crystal & case & theory & remark & restoring force acting on the outgoing fragment, t = 310.56 fs [eV/Å] & restoring force acting on the outgoing fragment, t = 391.56 fs [eV/Å] \\
\hline
rearranged form of bare monoclinic HfO2(001), then modified (O replaced by 2 F: 8.5 per nm²) & recoil ejection of HfF from the surface, kick along the outward normal to the group HfF as a whole, which has 1 Hf-O and 5 Hf-F bonds to the surface and whose Hf lies 1.57 Å below the highest atom, 1.06 nm² cell at 0 K, one trajectory after a recoil of 6.349 eV, the departing fragment being the kicked atoms with any ligands that hung on them, less any that have broken away & r2SCAN molecular dynamics & may be off, as the trajectory didn't conserve energy well & 0.49 & -0.31 \\